Simulation summary

TM gives a Pt_Au center (next to 2 Au and 10 Ni) in orthorhombic Ni-Au compound Ni13Au3 [Amm2] (on 1 of 6 sublattice sites) a density of electronic states g(E) within roughly 0.4 eV on either side of the Fermi level of 1.298 states/eV per atom, a total spin magnetic moment of the cell of 16.83 μB and a maximum local spin moment of 0.728 μB.
PBEsol gives a Ga_Si center (next to 3 Fe, 1 Si and 5 Ti) in monoclinic FeTi2Si2 (iron titanium silicide) [C2/m] (on 1 of 12 sublattice sites) (remark: doubtful: the average over energy may be far from the value at the Fermi level itself, and can even change the other way) a density of electronic states g(E) within roughly 0.4 eV on either side of the Fermi level of 0.686 states/eV per atom.